First-principles data

[r2SCAN+rVV10] amorphous zirconium tellurium oxide (Zr/(Zr+Te) = 0.42) (remark: a learned potential made the glass): Cahill-Pohl minimum thermal conductivity at 300 K = 0.69 W/(m K), Cahill-Pohl minimum thermal conductivity at high temperature = 0.73 W/(m K), longitudinal speed of sound = 3.73 km/s, transverse speed of sound = 2.16 km/s
[r²SCAN] amorphous Zn68In24W8 oxide (remark: a learned potential made the glass): static dielectric constant = 14.219
[r2SCAN+rVV10] amorphous Si-La-O-N (cation ratio Si:La = 78:22, N/(N+O) = 0.16) (remark: a learned potential made the glass): mean Born charge (La) = 3.92 e, mean Born charge (N) = -2.21 e, mean Born charge (O) = -1.89 e, mean Born charge (Si) = 3.24 e
[r2SCAN+rVV10] amorphous AlTiZrLaOx (Al:Ti:Zr:La = 29:27:25:19) (remark: a learned potential made the glass): mean Born charge (Al) = 2.97 e, mean Born charge (La) = 4.27 e, mean Born charge (O) = -2.37 e, mean Born charge (Ti) = 4.55 e, mean Born charge (Zr) = 5.09 e
[r2SCAN+rVV10] amorphous titanium hafnium bismuth oxide (Hf/(Ti+Hf+Bi) = 0.11, Bi/(Ti+Hf+Bi) = 0.08) (remark: a learned potential made the glass): mean Born charge (Bi) = 4.66 e, mean Born charge (Hf) = 5.44 e, mean Born charge (O) = -2.68 e, mean Born charge (Ti) = 5.27 e
[r2SCAN+rVV10] amorphous Zn-Sn-O (cation ratio Zn:Sn = 57:43) (remark: a learned potential made the glass): harmonic heat capacity (500 K) = 0.493 J/(g K), harmonic heat capacity (600 K) = 0.508 J/(g K)
[r²SCAN] amorphous HfSiAlOx (Hf:Si:Al = 56:30:14) (remark: a learned potential made the glass): static dielectric constant = 11.353
[HSE06] amorphous AlO (atomic ratio Al:O = 40:60), hydrogen substitutional on oxygen, avg. over sites (remark: this method failed its lab check; a learned potential made the glass): effective correlation energy U (charge 0) = -0.85 eV
[r2SCAN+rVV10] amorphous Ge–Sb–Se (5 at.% Ge, 32 at.% Sb and 63 at.% Se) (remark: a learned potential made the glass): static dielectric constant = 24.9
[r2SCAN+rVV10] amorphous Hf-Zr-O-N (cation ratio Hf:Zr = 67:33, N/(N+O) = 0.14) (remark: a learned potential made the glass): density = 8.31 g/cm³
[r2SCAN+rVV10] amorphous As–Te (34 at.% As and 66 at.% Te) (remark: a learned potential made the glass; this method failed its lab check; its conductivities tend to be low): Allen-Feldman thermal conductivity at 300 K = 0.131 W/(m K), thermal diffusivity at 300 K = 0.109 mm²/s
[r2SCAN+rVV10] amorphous Si73Al27 oxynitride with 73% N (remark: a learned potential made the glass): harmonic heat capacity (500 K) = 0.970 J/(g K), harmonic heat capacity (600 K) = 1.04 J/(g K)
[HSE06] amorphous InGaZnO (atomic ratio In:Ga:Zn:O = 14.3:14.3:14.3:57.1), barium substitutional on indium, avg. over sites (remark: this method missed its lab check; a learned potential made the glass): vertical level above valence band (charge 0 to -1) = 2.43 eV, vertical level below conduction band (charge 0 to -1) = 0.24 eV
[r²SCAN] amorphous Si-La-B-O-N (cation ratio Si:La:B = 81:10:9, N/(N+O) = 0.77) (remark: a learned potential made the glass): static dielectric constant = 9.325
[r2SCAN+rVV10] amorphous Sb–Te–Se (17 at.% Sb, 47 at.% Te and 36 at.% Se) (remark: a learned potential made the glass; its conductivities tend to be high): Cahill-Pohl minimum thermal conductivity at 300 K = 0.23 W/(m K), Cahill-Pohl minimum thermal conductivity at high temperature = 0.24 W/(m K), longitudinal speed of sound = 2.15 km/s, transverse speed of sound = 1.12 km/s
[r2SCAN+rVV10] amorphous Ge–As–Se (20 at.% Ge, 45 at.% As and 35 at.% Se) (remark: a learned potential made the glass; this method failed its lab check; its conductivities tend to be low): Allen-Feldman thermal conductivity at 300 K = 0.171 W/(m K), thermal diffusivity at 300 K = 0.119 mm²/s
[HSE06] amorphous HfSiO (atomic ratio Hf:Si:O = 16.7:16.7:66.7), boron interstitial, avg. over sites (remark: this method failed its lab check; a learned potential made the glass): transition level above valence band (+3/+2) = 4.13 eV, transition level below conduction band (+3/+2) = 1.81 eV, transition level above valence band (+2/+1) = 2.68 eV, transition level below conduction band (+2/+1) = 3.26 eV, transition level above valence band (+3/+1) = 3.41 eV, transition level below conduction band (+3/+1) = 2.53 eV
[r2SCAN+rVV10] amorphous Zn53Al24In23 oxide (remark: a learned potential made the glass): mean Born charge (Al) = 2.72 e, mean Born charge (In) = 3.14 e, mean Born charge (O) = -2.01 e, mean Born charge (Zn) = 2.08 e
[r²SCAN] amorphous Ge–As–Te (13 at.% Ge, 24 at.% As and 63 at.% Te) (remark: a learned potential made the glass): static dielectric constant = 21.276
[r2SCAN+rVV10] amorphous HfLaAlSiOx (Hf:La:Al:Si = 33:30:29:8) (remark: a learned potential made the glass): electronic dielectric constant = 3.70, static dielectric constant = 16.8
[r2SCAN+rVV10] amorphous AlZrOx (Al:Zr = 75:25) (remark: a learned potential made the glass): density = 3.845 g/cm³, Young's modulus = 145.230 GPa, mean coordination of the cations = 4.996, mean bond length = 1.909 Å, formation energy = -3.331 eV/atom
[r2SCAN+rVV10] amorphous La-Hf-Al-Zr-O-N (cation ratio La:Hf:Al:Zr = 29:26:24:21, N/(N+O) = 0.06) (remark: a learned potential made the glass): density = 6.35 g/cm³
[r2SCAN+rVV10] amorphous AlYZrOx (Al:Y:Zr = 50:38:12) (remark: a learned potential made the glass): Cahill-Pohl minimum thermal conductivity at 300 K = 1.1 W/(m K), Cahill-Pohl minimum thermal conductivity at high temperature = 1.3 W/(m K), longitudinal speed of sound = 6.25 km/s, transverse speed of sound = 3.36 km/s
[r2SCAN+rVV10] amorphous Al-Si-Hf-O-N (cation ratio Al:Si:Hf = 71:22:7, N/(N+O) = 0.39) (remark: a learned potential made the glass): density = 3.691 g/cm³, Young's modulus = 173.188 GPa, mean coordination of the cations = 4.396, mean bond length = 1.836 Å, formation energy = -2.395 eV/atom
[r2SCAN+rVV10] amorphous ZnSiWOx (Zn:Si:W = 58:30:12) (remark: a learned potential made the glass; this method failed its lab check; its conductivities tend to be low): Allen-Feldman thermal conductivity (600 K) = 0.678 W/(m K)
[r2SCAN+rVV10] amorphous Zr-Y-O-N (cation ratio Zr:Y = 88:12, N/(N+O) = 0.23) (remark: a learned potential made the glass): Cahill-Pohl minimum thermal conductivity at 300 K = 1.0 W/(m K), Cahill-Pohl minimum thermal conductivity at high temperature = 1.2 W/(m K), longitudinal speed of sound = 6.00 km/s, transverse speed of sound = 3.09 km/s
[r2SCAN+rVV10] amorphous LaTiZrSiOx (La:Ti:Zr:Si = 60:25:10:5) (remark: a learned potential made the glass): harmonic heat capacity (100 K) = 0.185 J/(g K), harmonic heat capacity (150 K) = 0.268 J/(g K), harmonic heat capacity (200 K) = 0.328 J/(g K), harmonic heat capacity (250 K) = 0.371 J/(g K), harmonic heat capacity (300 K) = 0.401 J/(g K), harmonic heat capacity (400 K) = 0.439 J/(g K)
[r2SCAN+rVV10] amorphous Ge35Sb8Se57 (remark: a learned potential made the glass): electronic dielectric constant = 9.23, static dielectric constant = 19.1
[r2SCAN+rVV10] amorphous SiZrTaOx (Si:Zr:Ta = 39:31:30) (remark: a learned potential made the glass; this method failed its lab check; its conductivities tend to be low): Allen-Feldman thermal conductivity (100 K) = 0.367 W/(m K), Allen-Feldman thermal conductivity (150 K) = 0.495 W/(m K), Allen-Feldman thermal conductivity (200 K) = 0.583 W/(m K), Allen-Feldman thermal conductivity (250 K) = 0.648 W/(m K), Allen-Feldman thermal conductivity (400 K) = 0.763 W/(m K), Allen-Feldman thermal conductivity (500 K) = 0.803 W/(m K)
[r2SCAN+rVV10] amorphous As32Te42Se26 (remark: a learned potential made the glass; this method failed its lab check; its conductivities tend to be low): Allen-Feldman thermal conductivity at 300 K = 0.131 W/(m K), thermal diffusivity at 300 K = 0.105 mm²/s
[r2SCAN+rVV10] amorphous HfMgOx (Hf:Mg = 58:42) (remark: a learned potential made the glass): harmonic heat capacity (100 K) = 0.136 J/(g K), harmonic heat capacity (150 K) = 0.211 J/(g K), harmonic heat capacity (200 K) = 0.271 J/(g K), harmonic heat capacity (250 K) = 0.316 J/(g K), harmonic heat capacity (300 K) = 0.349 J/(g K), harmonic heat capacity (400 K) = 0.390 J/(g K)
[r2SCAN+rVV10] amorphous Si-Zr-O-N (cation ratio Si:Zr = 91:9, N/(N+O) = 0.5) (remark: a learned potential made the glass): density = 2.95 g/cm³